Computed values

According to MS-PBEl, Ta at the Ti position (TaTi) in HfTiSe4 (No. 10) (on 1 of 4 sublattice sites) has a mean density of states in a window of roughly ±0.4 eV centred on E_F of 0.310 states/eV per atom. At the DFT-HSE06 level, a neutral Mg vacancy (VMg) in MgGa5 (No. 155) (calculated in a cell of 24 atoms) shows a mean density of states in a window of roughly ±0.4 eV centred on E_F of 0.327 states/eV per atom. According to DFT-PBEsol, WPtAl (No. 119) has a mean density of states in a window of roughly ±0.4 eV centred on E_F of 0.485 states/eV per atom. At the SCAN+rVV10 level, Ca2Au3Zn4Al (No. 115) shows a mean density of states in a window of roughly ±0.4 eV centred on E_F of 0.388 states/eV per atom. According to DFT-r2SCAN, a neutral Ta vacancy in Ta2WV3C6 (C2/m) (24-atom cell) has a mean density of states in a window of roughly ±0.4 eV centred on E_F of 0.392 states/eV per atom. According to HSE03, a neutral Te vacancy (VTe) (site 2 of 8) in WTiMo2Te8 (No. 1) (calculated in a cell of 24 atoms) has a mean density of states in a window of roughly ±0.4 eV centred on E_F of 0.144 states/eV per atom. According to DFT-PBEsol, Cd at the Au position (CdAu) in Y2AuZn (No. 123) (on 1 of 8 sublattice sites) has a mean density of states in a window of roughly ±0.4 eV centred on E_F of 0.759 states/eV per atom. At the vdW-DF3-opt1 level, Sc3ZnGa2 (No. 164) shows a mean density of states in a window of roughly ±0.4 eV centred on E_F of 0.607 states/eV per atom. According to optB88-vdW, Au substituting for Pd (site 2 of 2) in BaPd3Ge (Imma) (1 in 18) has a mean density of states in a window of roughly ±0.4 eV centred on E_F of 0.422 states/eV per atom. At the MS1 level, Ta2Nb2N5 (Cm) shows a mean density of states in a window of roughly ±0.4 eV centred on E_F of 0.200 states/eV per atom. At the DFT-r2SCAN level, Zr3MoRu2Si3 (No. 8) shows a mean density of states in a window of roughly ±0.4 eV centred on E_F of 0.343 states/eV per atom. According to r2SCAN+SOC, a neutral Sr vacancy (VSr) in SrRuCuO5 (No. 15) (calculated in a cell of 32 atoms) has a mean density of states in a window of roughly ±0.4 eV centred on E_F of 0.571 states/eV per atom. At the DFT-r2SCAN level, a neutral Hf-on-Y antisite defect (HfY) (site 1 of 2) in CaY2HfP4 (No. 10) (calculated in a cell of 32 atoms) shows a mean density of states in a window of roughly ±0.4 eV centred on E_F of 0.132 states/eV per atom. According to MS-B86bl, Cu at the Mn position (CuMn) in Heusler Co2MnGa (on 1 of 8 sublattice sites) has a mean density of states in a window of roughly ±0.4 eV centred on E_F of 0.631 states/eV per atom, a spin polarization around the Fermi energy of 34.61 %, a cell spin magnetic moment of 32.02 Bohr magnetons and a max. atomic spin moment m_s of 2.832 Bohr magnetons. According to HSEsol, a neutral S vacancy (site 4 of 7) in Ta3MoS7Se (R3m) (36-atom cell) has a mean density of states in a window of roughly ±0.4 eV centred on E_F of 0.358 states/eV per atom. According to r2SCAN+SOC, Zr3TiNb3N8 (No. 166) has a mean density of states in a window of roughly ±0.4 eV centred on E_F of 0.354 states/eV per atom.